| crystal | system | method | remark | result |
|---|---|---|---|---|
| gaseous MoO2Cl | name: chlorodioxomolybdenum | CCSD(T)//ωB97X-D3(BJ) | not checked against measurements | vertical ionization energy 9.50 eV; adiabatic ionisation potential (AIP) 9.29 eV; vertical electron affinity EA_v 2.14 eV |
| gaseous Ga(O)Me | name: methyloxogallium | CCSD(T)//ωB97X-D3(BJ) | not checked against measurements | vertical ionization energy 9.74 eV; adiabatic ionisation potential (AIP) 9.46 eV; EA (adiabatic) 0.52 eV; vertical electron detachment energy of the anion 1.31 eV |
| gaseous HfEt(NMe2)3 | name: tris(dimethylamido)(ethyl)hafnium | ωB97M-V//ωB97X-D3(BJ) | not checked against measurements | vertical ionization energy 7.92 eV; adiabatic ionization potential with rearrangement of the cation 7.15 eV |
| gaseous Ir(SiH3) | name: (silyl)iridium | CCSD(T)//ωB97X-D3(BJ) | not checked against measurements | vertical ionization energy 8.66 eV; adiabatic ionization potential with rearrangement of the cation 7.07 eV; vertical electron affinity EA_v 1.91 eV; EA (adiabatic) 2.06 eV; vertical electron detachment energy of the anion 2.15 eV |